Relaxed structures from a DFT study of these cases:
- a C vacancy with added 3 H near the interface of SiO2 on the polar faces of 4H-SiC
- a C vacancy near the interface of SiO2 on the polar faces of 4H-SiC

They can include metastable forms and reference structures, such as a clean host or a free molecule. Learned potentials proposed many of the starting structures, and made any amorphous part.

A periodic cell (C90H11O63Si120, charge +3), relaxed in r2SCAN:
284
Lattice="11.0972 0 0 -0.4268 11.089 0 -0.8096 0.6209 25.9901" pbc="T T T"
C 4.062 4.628 0.482
C 4.931 1.628 0.62
C 3.179 7.62 0.595
C 10.857 0.1 0.731
C 7.971 1.033 0.69
C 1.888 2.377 0.728
C 7.032 3.877 0.744
C 0.963 5.28 0.676
C 6.173 6.852 0.669
C 8.289 9.017 0.673
C 5.309 9.808 0.75
C 2.322 10.555 0.723
C 10.013 3.036 0.751
C 9.201 6.043 0.761
C 0.194 8.281 0.77
Si 2.762 5.863 1.144
Si 3.625 2.897 1.207
Si 7.033 10.315 1.235
Si 1.46 0.654 1.347
Si 6.587 2.167 1.315
Si 5.737 5.127 1.266
Si 7.851 7.332 1.333
Si 4.883 8.081 1.301
Si 1.906 8.821 1.312
Si 4.033 11.039 1.328
Si 0.594 3.563 1.36
Si 8.735 4.3 1.362
Si -0.22 6.603 1.424
Si 9.985 9.499 1.353
Si 9.638 1.353 1.468
C 3.623 2.891 3.135
C 2.751 5.838 3.096
C 1.474 0.661 3.231
C 6.606 2.138 3.201
C 0.619 3.601 3.235
C 8.741 4.349 3.233
C 5.736 5.102 3.167
C 7.889 7.306 3.211
C 4.889 8.058 3.186
C 1.909 8.798 3.201
C 10.011 9.512 3.237
C 7.047 10.299 3.158
C 4.042 11.023 3.209
C 9.612 1.377 3.304
C -0.216 6.562 3.264
Si 6.177 0.417 3.828
Si 3.188 1.171 3.824
Si 5.314 3.38 3.809
Si 2.339 4.124 3.789
Si 7.44 5.584 3.838
Si 4.453 6.332 3.801
Si 1.505 7.074 3.835
Si 6.594 8.566 3.816
Si 3.611 9.293 3.832
Si 0.217 1.887 3.902
Si 8.308 2.624 3.861
Si 10.446 4.835 3.875
Si 9.585 7.805 3.878
Si 0.627 10.024 3.862
Si 8.732 10.745 3.879
C 6.184 0.402 5.717
C 3.193 1.163 5.725
C 8.317 2.625 5.738
C 5.323 3.371 5.707
C 2.337 4.129 5.694
C 7.449 5.586 5.732
C 4.46 6.328 5.707
C 1.496 7.07 5.731
C 6.598 8.554 5.716
C 3.613 9.276 5.718
C 0.212 1.89 5.78
C 10.447 4.843 5.757
C 9.592 7.801 5.757
C 0.633 10.026 5.76
C 8.734 10.746 5.762
Si 6.611 2.127 6.325
Si 3.606 2.901 6.325
Si 5.738 5.095 6.349
Si 4.046 10.991 6.327
Si 1.498 0.663 6.394
Si 9.593 1.386 6.377
Si 0.647 3.622 6.372
Si 8.735 4.35 6.366
Si 2.766 5.837 6.366
Si -0.209 6.571 6.367
Si 7.875 7.316 6.357
Si 4.893 8.048 6.354
Si 1.917 8.79 6.378
Si 10.024 9.526 6.392
Si 7.028 10.266 6.381
C 6.606 2.116 8.202
C 3.602 2.911 8.205
C 5.731 5.097 8.241
C -0.208 6.58 8.244
C 7.87 7.325 8.233
C 4.046 10.976 8.203
C 1.5 0.673 8.294
C 9.587 1.384 8.255
C 0.654 3.625 8.258
C 8.731 4.345 8.251
C 2.76 5.842 8.266
C 4.896 8.047 8.252
C 1.919 8.799 8.275
C 10.024 9.535 8.277
C 7.026 10.271 8.28
Si 4.871 1.637 8.688
Si 6.989 3.832 8.836
Si 9.169 6.104 8.831
Si 7.881 0.909 8.909
Si 1.938 2.408 8.92
Si 10.051 3.099 8.855
Si 4.032 4.609 8.91
Si 1.059 5.346 8.914
Si 6.176 6.815 8.89
Si 3.197 7.562 8.915
Si 0.212 8.3 8.904
Si 8.314 9.037 8.907
Si 5.322 9.763 8.904
Si 2.364 10.525 8.905
Si -0.643 11.264 8.914
H 4.726 1.61 10.126
C 10.066 3.085 10.721
C 6.948 3.788 10.703
C 9.163 6.103 10.681
C 7.886 0.908 10.834
C 1.968 2.426 10.847
C 4.014 4.684 10.827
C 1.05 5.352 10.825
C 6.187 6.797 10.788
C 3.198 7.587 10.825
C 0.214 8.305 10.794
C 8.323 9.034 10.802
C 5.353 9.705 10.817
C 2.404 10.567 10.812
C -0.63 11.278 10.808
Si 8.732 4.338 11.124
Si 1.516 0.694 11.441
Si 5.762 5.083 11.419
Si -0.258 6.567 11.417
Si 7.891 7.29 11.409
Si 1.913 8.813 11.444
Si 10.033 9.546 11.418
H 5.467 0.938 11.489
Si 9.618 1.42 11.484
H 4.866 2.473 11.543
Si 0.609 3.638 11.485
Si 2.741 5.892 11.482
Si 4.918 8.007 11.485
Si 7.046 10.249 11.463
Si 6.728 2.157 11.608
Si 4.091 10.794 11.618
Si 3.517 3.111 11.678
C 8.728 4.319 12.848
C 1.49 0.683 13.287
C 5.809 5.068 13.296
C -0.288 6.537 13.313
C 7.903 7.261 13.299
C 1.88 8.802 13.312
C 10.024 9.558 13.282
C 7.026 10.268 13.345
C 0.558 3.632 13.428
C 2.769 5.869 13.39
C 4.92 8.041 13.426
C 9.592 1.447 13.455
C 6.628 2.164 13.484
C 4.02 10.945 13.486
C 3.543 2.967 13.593
Si 7.632 5.435 13.829
Si 10.19 4.801 13.875
Si 1.409 7.085 13.935
Si 9.593 7.817 13.88
Si 0.619 10.051 13.921
Si 6.18 0.395 14.042
Si 3.155 1.148 14.023
Si 0.233 1.877 14.028
Si 8.378 2.881 13.955
Si 4.544 6.293 13.966
Si 6.664 8.513 13.996
Si 8.736 10.768 13.966
Si 5.345 3.425 14.05
Si 2.202 4.23 14.136
Si 3.546 9.183 14.104
C 8.731 4.426 15.179
H 1.244 7.174 15.38
O 9.533 7.947 15.505
O 6.057 0.386 15.642
O 2.962 1.009 15.643
O 4.776 6.159 15.586
O 6.986 8.555 15.619
O 0.663 10.222 15.558
O 8.73 10.512 15.588
O 0.446 1.673 15.675
O 5.546 3.646 15.662
O 1.887 4.538 15.719
O 3.306 8.899 15.695
Si 8.48 9.003 16.175
Si 1.527 0.547 16.272
H 8.719 4.475 16.265
Si 5.162 4.928 16.59
Si 6.229 0.728 17.207
H 10.435 1.829 17.168
Si 2.35 5.14 17.169
O 2.409 6.752 17.159
Si 3.068 8.236 17.182
O 7.46 1.766 17.317
O 3.832 4.548 17.415
O 6.233 5.317 17.719
O 8.737 8.956 17.737
O 4.891 1.447 17.782
O 4.542 8.163 17.818
O 1.638 0.43 17.864
O 6.086 10.388 17.923
O 10.019 1.543 17.99
O 2.09 9.128 18.103
Si 8.599 2.161 18.4
O 1.468 4.565 18.389
O 8.701 3.785 18.51
O 8.939 6.482 18.714
Si 5.568 9.05 18.687
Si 8.378 7.981 18.979
Si 1.462 10.338 18.981
O 6.767 8.052 19.098
Si 4.555 2.207 19.182
O 2.989 2.584 19.303
Si 5.874 5.043 19.322
O 5.48 3.483 19.44
Si 8.698 5.076 19.495
Si 1.875 3.671 19.697
O 0.036 10.025 19.651
O 8.135 1.462 19.785
H 4.82 5.925 19.815
O 4.811 9.535 20.013
O 7.236 5.222 20.178
O 2.475 10.681 20.215
O 4.966 1.151 20.327
O 0.53 2.958 20.251
O 9.037 8.587 20.31
O 9.815 4.863 20.637
Si 4.033 10.758 20.699
Si 10.074 9.708 20.825
O 2.433 4.626 20.915
Si 8.652 1.176 21.281
Si -0.528 3.597 21.311
O 9.241 11.001 21.326
O 9.489 2.49 21.75
O 1.056 6.708 21.742
O -0.226 9.056 22.082
O 7.342 0.926 22.224
Si 1.634 5.251 22.178
O 4.498 10.653 22.252
O 0.381 4.241 22.523
Si 0.198 7.657 22.727
Si 5.616 11.51 23.06
O 9.961 6.812 23.173
O 2.507 5.528 23.523
O 5.234 1.558 23.851
O 1.135 7.922 24.038
O 8.82 4.46 24.081
O 4.107 3.699 24.2
O 3.95 8.176 24.245
O 2.612 1.59 24.343
O 9.775 2.024 24.301
O 5.09 5.976 24.295
O 6.708 8.218 24.262
O 2.411 10.116 24.313
O 8.719 10.359 24.31
O 6.157 10.631 24.304
O 0.006 11.219 24.304
Si 9.587 5.873 24.409
Si 3.679 5.175 24.572
Si 4.069 2.203 24.716
Si 2.45 8.557 24.721
Si 5.333 7.503 24.778
Si 7.325 9.657 24.797
Si 9.641 11.61 24.845
Si 1.507 11.313 24.86
Si 8.801 3.111 25.006
O 7.45 2.123 25.303
O -0.109 5.702 25.271
O 8.575 6.765 25.344
H 0.995 3.012 25.622
H 6.256 4.485 25.638
H 4.469 10.437 25.647
H -0.638 8.848 25.665

A periodic cell (C90H11O63Si120, charge +3), relaxed in r2SCAN:
284
Lattice="11.0972 0 0 -0.4268 11.089 0 -0.8096 0.6209 25.9901" pbc="T T T"
C 4.082 4.643 0.486
C 4.944 1.645 0.626
C 3.193 7.63 0.606
C 10.871 0.113 0.737
C 7.981 1.044 0.705
C 1.904 2.388 0.736
C 7.055 3.896 0.748
C 0.991 5.307 0.705
C 6.181 6.87 0.674
C 8.3 9.027 0.679
C 2.335 10.563 0.732
C 10.033 3.055 0.763
C 9.206 6.072 0.794
C 0.204 8.291 0.78
C 5.321 9.822 0.76
Si 2.774 5.86 1.133
Si 3.643 2.909 1.198
Si 7.057 10.324 1.221
Si 1.477 0.664 1.34
Si 6.615 2.181 1.301
Si 0.624 3.584 1.35
Si 5.76 5.137 1.254
Si 7.876 7.324 1.318
Si 4.899 8.088 1.293
Si 1.916 8.822 1.306
Si 10.005 9.501 1.341
Si 4.049 11.049 1.32
Si 8.761 4.323 1.354
Si -0.203 6.59 1.408
Si 9.657 1.367 1.455
C 3.639 2.909 3.14
C 2.769 5.85 3.107
C 1.488 0.673 3.236
C 6.62 2.162 3.204
C 0.641 3.616 3.244
C 8.761 4.368 3.238
C 5.753 5.119 3.169
C 7.9 7.323 3.215
C 4.9 8.075 3.193
C 1.924 8.81 3.21
C 10.026 9.524 3.238
C 7.06 10.316 3.16
C 4.054 11.043 3.214
C 9.63 1.393 3.301
C -0.197 6.579 3.274
Si 6.197 0.437 3.795
Si 3.2 1.19 3.803
Si 8.333 2.643 3.836
Si 5.332 3.397 3.794
Si 2.36 4.135 3.786
Si 7.461 5.6 3.82
Si 4.468 6.341 3.778
Si 1.519 7.079 3.823
Si 6.617 8.575 3.785
Si 3.624 9.309 3.811
Si 0.642 10.032 3.847
Si 8.757 10.758 3.848
Si 0.236 1.903 3.885
Si 10.47 4.852 3.861
Si 9.605 7.809 3.859
C 6.199 0.429 5.707
C 3.197 1.189 5.727
C 8.345 2.648 5.724
C 5.338 3.391 5.714
C 2.364 4.136 5.721
C 7.463 5.603 5.733
C 4.471 6.336 5.705
C 1.517 7.082 5.743
C 6.613 8.571 5.708
C 3.626 9.306 5.728
C 8.764 10.768 5.749
C 0.231 1.905 5.78
C 10.472 4.86 5.758
C 9.606 7.815 5.761
C 0.646 10.037 5.766
Si 9.613 1.41 6.348
Si 6.641 2.162 6.28
Si 3.633 2.908 6.332
Si 8.759 4.374 6.339
Si 5.753 5.117 6.332
Si 7.889 7.332 6.337
Si 4.901 8.052 6.284
Si 7.062 10.292 6.295
Si 4.047 11.042 6.271
Si 1.502 0.675 6.38
Si 0.664 3.637 6.36
Si 2.781 5.85 6.365
Si -0.193 6.588 6.354
Si 1.926 8.805 6.368
Si 10.036 9.536 6.376
C 9.61 1.404 8.243
C 6.662 2.161 8.159
C 8.762 4.375 8.24
C 5.74 5.123 8.246
C -0.192 6.595 8.249
C 7.874 7.344 8.235
C 4.897 8.052 8.234
C 7.065 10.301 8.244
C 4.055 11.037 8.227
C 1.508 0.678 8.301
C 3.64 2.887 8.273
C 0.674 3.635 8.261
C 2.783 5.845 8.293
C 1.93 8.812 8.289
C 10.027 9.546 8.282
Si 5.358 9.782 8.484
Si 4.983 1.685 8.714
Si 10.064 3.121 8.838
Si 7.028 3.884 8.791
Si 9.182 6.132 8.819
Si 7.91 0.949 8.862
Si 1.934 2.406 8.921
Si 4.05 4.602 8.917
Si 1.066 5.356 8.912
Si 6.185 6.839 8.887
Si 3.191 7.571 8.92
Si 0.21 8.312 8.903
Si 8.32 9.046 8.897
Si 2.348 10.533 8.915
Si -0.645 11.273 8.902
H 4.821 10.041 10.098
H 5.322 1.738 10.218
C 10.045 3.108 10.714
C 6.978 3.876 10.667
C 9.152 6.146 10.68
C 7.875 0.935 10.802
C 1.041 5.352 10.838
C 6.138 6.857 10.803
C 3.188 7.566 10.847
C 0.177 8.308 10.806
C 8.263 9.07 10.804
C 2.313 10.535 10.838
C -0.68 11.279 10.809
C 1.889 2.406 10.853
C 4.041 4.547 10.858
Si 8.751 4.39 11.107
C 5.235 9.877 11.105
Si 5.755 5.107 11.424
Si -0.271 6.577 11.423
Si 7.864 7.317 11.413
Si 9.994 9.552 11.424
Si 1.434 0.68 11.458
Si 9.61 1.442 11.475
Si 6.844 2.265 11.508
Si 0.572 3.647 11.49
Si 2.736 5.841 11.503
Si 1.865 8.78 11.466
Si 7.03 10.314 11.499
H 4.269 1.479 11.629
Si 4.861 8.036 11.568
Si 3.41 2.992 11.699
Si 3.834 10.91 11.798
C 8.705 4.346 12.834
C 1.45 0.69 13.314
C 5.788 5.089 13.294
C -0.316 6.542 13.326
C 7.874 7.28 13.309
C 1.849 8.8 13.341
C 9.989 9.569 13.291
C 9.551 1.459 13.448
C 6.544 2.168 13.352
C 0.526 3.635 13.441
C 2.751 5.864 13.405
C 6.996 10.29 13.37
C 4.887 8.051 13.486
C 3.521 2.949 13.584
C 3.947 10.967 13.615
Si 7.606 5.451 13.826
Si 8.344 2.895 13.913
Si 10.161 4.807 13.88
Si 9.568 7.827 13.891
Si 0.583 10.054 13.944
Si 6.147 0.42 14.039
Si 0.187 1.884 14.047
Si 5.315 3.44 14.013
Si 4.523 6.292 13.995
Si 1.382 7.077 13.954
Si 6.643 8.526 14.024
Si 8.71 10.78 13.984
Si 3.093 1.168 14.112
Si 2.172 4.234 14.141
Si 3.502 9.174 14.168
C 8.676 4.418 15.169
H 1.23 7.145 15.402
O 9.514 7.959 15.514
O 6.091 0.51 15.631
O 5.532 3.621 15.624
O 4.768 6.133 15.603
O 6.975 8.577 15.64
O 0.633 10.23 15.58
O 8.72 10.527 15.603
O 2.875 1.081 15.718
O 0.368 1.669 15.693
O 1.877 4.519 15.725
O 3.255 8.892 15.745
Si 8.473 9.02 16.201
Si 1.449 0.555 16.325
H 8.645 4.438 16.256
Si 5.156 4.886 16.591
Si 6.225 0.77 17.224
H 10.412 1.893 17.197
Si 2.343 5.114 17.185
O 2.405 6.726 17.177
Si 3.038 8.22 17.235
O 7.455 1.801 17.359
O 3.822 4.504 17.404
O 6.233 5.272 17.71
O 4.881 1.474 17.792
O 4.522 8.163 17.838
O 8.747 8.974 17.756
O 6.056 10.396 17.878
O 1.161 11.499 17.906
O 10.011 1.56 18.008
O 2.052 9.106 18.145
Si 8.598 2.183 18.444
O 1.453 4.543 18.392
O 8.71 3.807 18.533
O 8.938 6.505 18.736
Si 5.557 9.068 18.684
Si 8.373 8.003 19.003
Si 1.437 10.324 19.029
O 6.76 8.07 19.074
Si 4.535 2.216 19.206
O 2.967 2.579 19.315
Si 5.87 5.043 19.327
O 5.457 3.493 19.468
Si 8.701 5.098 19.523
Si 1.857 3.67 19.722
O 0.013 10.012 19.69
O 8.135 1.47 19.814
H 4.816 5.946 19.78
O 4.815 9.561 20.009
O 7.226 5.239 20.18
O 2.47 10.674 20.24
O 4.951 1.155 20.338
O 0.508 2.967 20.268
O 9 8.613 20.342
O 9.813 4.885 20.662
Si 4.03 10.763 20.727
O 2.427 4.641 20.912
Si 10.056 9.713 20.877
Si 8.649 1.192 21.319
Si -0.533 3.618 21.345
O 9.243 11.023 21.358
O 1.06 6.722 21.749
O 9.475 2.516 21.767
O -0.238 9.054 22.114
O 7.333 0.936 22.236
Si 1.644 5.271 22.192
O 4.509 10.653 22.267
O 0.397 4.251 22.535
Si 0.201 7.654 22.758
Si 5.618 11.518 23.09
O 9.973 6.807 23.19
O 2.534 5.548 23.516
O 5.23 1.573 23.851
O 8.838 4.473 24.086
O 1.149 7.924 24.053
O 4.105 3.711 24.199
O 3.957 8.183 24.249
O 9.8 2.043 24.306
O 5.106 5.989 24.297
O 6.706 8.245 24.251
O 2.416 10.123 24.316
O 8.723 10.382 24.31
O 6.166 10.652 24.33
O 0.015 11.226 24.31
O 2.619 1.597 24.35
Si 9.605 5.885 24.451
Si 3.695 5.19 24.582
Si 4.071 2.219 24.728
Si 2.462 8.565 24.738
Si 5.346 7.517 24.785
Si 7.338 9.667 24.81
Si 1.514 11.32 24.87
Si 9.652 11.629 24.855
Si 8.82 3.13 25.016
O 7.472 2.142 25.303
O -0.08 5.66 25.272
O 8.576 6.783 25.342
H 1.011 3.021 25.63
H 6.28 4.511 25.642
H -0.625 8.861 25.674
H 4.475 10.45 25.658

A periodic cell (C90H11O63Si120, charge +3), relaxed in r2SCAN:
284
Lattice="11.0972 0 0 -0.4268 11.089 0 -0.8096 0.6209 25.9901" pbc="T T T"
C 4.081 4.639 0.486
C 4.945 1.639 0.623
C 3.191 7.63 0.604
C 10.869 0.111 0.737
C 7.98 1.04 0.707
C 1.902 2.385 0.732
C 7.053 3.892 0.748
C 0.988 5.304 0.701
C 6.178 6.869 0.673
C 8.298 9.027 0.68
C 2.335 10.562 0.73
C 10.03 3.05 0.76
C 9.202 6.069 0.791
C 0.202 8.292 0.782
C 5.321 9.82 0.759
Si 2.772 5.859 1.127
Si 3.642 2.903 1.192
Si 7.054 10.321 1.228
Si 1.475 0.662 1.339
Si 6.614 2.176 1.302
Si 0.62 3.581 1.343
Si 8.759 4.32 1.349
Si 5.759 5.136 1.251
Si 7.873 7.325 1.318
Si 4.897 8.089 1.294
Si 1.915 8.823 1.306
Si 10.002 9.501 1.345
Si 4.05 11.046 1.321
Si -0.207 6.589 1.403
Si 9.655 1.363 1.458
C 3.637 2.902 3.136
C 2.768 5.851 3.102
C 1.486 0.67 3.235
C 6.62 2.154 3.204
C 0.637 3.612 3.237
C 8.761 4.364 3.233
C 5.753 5.12 3.167
C 7.897 7.326 3.214
C 4.899 8.079 3.193
C 1.924 8.812 3.211
C 10.021 9.525 3.243
C 7.056 10.313 3.167
C 4.055 11.038 3.215
C 9.627 1.388 3.304
C -0.202 6.577 3.269
Si 6.194 0.429 3.811
Si 3.201 1.177 3.803
Si 8.331 2.639 3.835
Si 5.334 3.392 3.779
Si 2.356 4.132 3.766
Si 7.467 5.601 3.806
Si 4.469 6.35 3.773
Si 1.513 7.083 3.809
Si 6.612 8.576 3.802
Si 3.625 9.309 3.825
Si 0.637 10.031 3.85
Si 0.233 1.898 3.884
Si 10.469 4.849 3.856
Si 9.602 7.81 3.859
Si 8.746 10.754 3.865
C 6.193 0.423 5.722
C 3.201 1.166 5.727
C 8.343 2.644 5.724
C 5.341 3.389 5.699
C 2.36 4.135 5.702
C 7.481 5.606 5.717
C 4.476 6.354 5.703
C 1.504 7.092 5.727
C 6.608 8.571 5.724
C 3.625 9.305 5.742
C 0.228 1.902 5.779
C 10.473 4.857 5.755
C 9.605 7.814 5.761
C 0.641 10.037 5.768
C 8.744 10.761 5.766
Si 6.641 2.15 6.281
Si 3.628 2.886 6.272
Si 8.762 4.367 6.335
Si 5.774 5.126 6.264
Si 2.768 5.867 6.298
Si 7.887 7.339 6.339
Si 4.905 8.079 6.345
Si 4.059 11.024 6.331
Si 1.5 0.672 6.38
Si 9.607 1.4 6.352
Si 0.66 3.631 6.354
Si -0.2 6.586 6.35
Si 1.925 8.81 6.37
Si 10.028 9.538 6.38
Si 7.035 10.284 6.365
C 9.607 1.399 8.247
C 6.66 2.153 8.16
C 3.639 2.888 8.231
C 8.761 4.37 8.238
C 5.778 5.134 8.202
C -0.19 6.589 8.247
C 7.876 7.341 8.236
C 1.505 0.681 8.303
C 0.675 3.63 8.261
C 2.762 5.866 8.255
C 4.898 8.079 8.273
C 1.927 8.807 8.287
C 10.026 9.542 8.284
C 7.025 10.29 8.287
C 4.052 11.031 8.264
Si 4.068 4.646 8.496
Si 4.981 1.67 8.712
Si 10.062 3.11 8.84
Si 7.036 3.863 8.787
Si 9.181 6.128 8.819
Si 7.907 0.926 8.87
Si 1.93 2.404 8.926
Si 1.057 5.346 8.91
Si 6.181 6.86 8.883
Si 3.205 7.582 8.921
Si 0.209 8.309 8.9
Si 8.308 9.055 8.899
Si 5.317 9.805 8.913
Si 2.35 10.533 8.91
Si -0.648 11.268 8.903
H 3.836 4.053 10.113
H 5.28 1.762 10.212
C 10.051 3.095 10.717
C 6.979 3.862 10.664
C 9.16 6.129 10.679
C 7.876 0.923 10.813
C 1.05 5.337 10.837
C 6.147 6.821 10.796
C 3.187 7.537 10.848
C 0.181 8.295 10.803
C 8.273 9.048 10.806
C 2.311 10.521 10.824
C -0.677 11.266 10.811
C 1.903 2.397 10.873
C 5.279 9.836 10.85
Si 8.759 4.377 11.11
C 4.029 4.494 11.106
Si -0.266 6.566 11.423
Si 7.873 7.3 11.409
Si 9.994 9.535 11.42
Si 1.442 0.658 11.459
Si 9.613 1.427 11.479
Si 6.86 2.254 11.525
Si 0.579 3.63 11.494
Si 5.79 5.088 11.454
Si 4.881 8.042 11.509
Si 1.867 8.762 11.462
Si 7.013 10.28 11.474
H 4.277 1.545 11.648
Si 2.714 5.84 11.551
Si 3.909 10.803 11.662
Si 3.402 2.882 11.849
C 8.709 4.329 12.837
C 1.461 0.663 13.314
C 5.799 5.07 13.317
C -0.309 6.526 13.326
C 7.879 7.261 13.304
C 1.852 8.782 13.335
C 9.992 9.549 13.285
C 6.555 2.159 13.367
C 0.536 3.618 13.445
C 2.749 5.851 13.444
C 4.898 8.04 13.444
C 7.002 10.272 13.351
C 9.565 1.443 13.455
C 3.985 10.934 13.506
C 3.514 2.907 13.702
Si 7.618 5.436 13.838
Si 8.358 2.879 13.923
Si 10.17 4.79 13.881
Si 9.569 7.81 13.887
Si 0.58 10.028 13.941
Si 6.155 0.395 14.012
Si 4.534 6.289 13.992
Si 1.379 7.071 13.973
Si 6.647 8.513 14.007
Si 8.711 10.761 13.972
Si 3.118 1.095 14.111
Si 0.207 1.862 14.05
Si 5.329 3.421 14.057
Si 3.52 9.157 14.126
Si 2.166 4.215 14.186
C 8.693 4.407 15.174
H 1.202 7.165 15.416
O 9.508 7.94 15.509
O 6.049 0.489 15.606
O 4.786 6.147 15.602
O 6.97 8.56 15.625
O 0.593 10.189 15.579
O 8.71 10.51 15.592
O 2.923 0.913 15.711
O 0.429 1.658 15.692
O 5.573 3.634 15.658
O 3.28 8.889 15.711
O 1.832 4.523 15.755
Si 8.466 9.003 16.191
Si 1.462 0.499 16.32
H 8.668 4.429 16.261
Si 5.165 4.907 16.602
Si 6.222 0.755 17.198
H 10.46 1.927 17.232
Si 2.339 5.126 17.197
O 2.413 6.736 17.163
Si 3.055 8.225 17.207
O 7.464 1.773 17.324
O 3.819 4.511 17.389
O 6.225 5.303 17.732
O 8.741 8.959 17.746
O 4.889 1.469 17.782
O 4.535 8.157 17.818
O 6.06 10.386 17.858
O 1.153 11.487 17.906
O 10.017 1.558 18.003
O 2.075 9.115 18.12
Si 8.593 2.167 18.423
O 1.465 4.566 18.419
O 8.691 3.792 18.518
O 8.931 6.487 18.722
Si 5.563 9.062 18.671
Si 8.373 7.986 18.994
Si 1.444 10.312 19.023
O 6.761 8.063 19.074
Si 4.543 2.21 19.195
O 2.976 2.58 19.301
Si 5.87 5.043 19.344
O 5.465 3.488 19.456
Si 8.7 5.081 19.513
Si 1.87 3.666 19.73
O 0.023 9.981 19.681
O 8.127 1.452 19.793
H 4.815 5.933 19.818
O 4.815 9.558 19.991
O 7.233 5.227 20.19
O 2.471 10.665 20.236
O 4.952 1.15 20.33
O 0.523 2.952 20.266
O 9.009 8.588 20.332
O 9.822 4.865 20.641
Si 4.033 10.756 20.717
O 2.439 4.622 20.931
Si 10.059 9.693 20.865
Si 8.648 1.175 21.298
Si -0.529 3.6 21.334
O 9.241 11.005 21.332
O 9.477 2.497 21.747
O 1.061 6.708 21.752
O -0.238 9.044 22.11
O 7.335 0.923 22.222
Si 1.641 5.256 22.2
O 4.514 10.642 22.257
O 0.39 4.238 22.531
Si 0.201 7.645 22.756
Si 5.62 11.511 23.08
O 9.971 6.799 23.186
O 2.524 5.535 23.529
O 5.228 1.568 23.836
O 8.831 4.468 24.085
O 1.147 7.92 24.051
O 4.115 3.708 24.2
O 3.954 8.183 24.247
O 2.62 1.596 24.347
O 9.793 2.039 24.301
O 5.101 5.989 24.296
O 6.703 8.244 24.252
O 2.412 10.121 24.312
O 8.723 10.378 24.309
O 6.167 10.652 24.325
O 0.014 11.228 24.309
Si 9.599 5.88 24.448
Si 3.695 5.185 24.585
Si 4.075 2.213 24.723
Si 2.459 8.564 24.736
Si 5.343 7.517 24.785
Si 7.337 9.667 24.81
Si 1.513 11.32 24.868
Si 9.649 11.626 24.854
Si 8.814 3.124 25.014
O 7.467 2.136 25.304
O -0.085 5.655 25.269
O 8.572 6.78 25.338
H 1.01 3.016 25.626
H 6.275 4.505 25.642
H -0.628 8.866 25.676
H 4.478 10.449 25.656
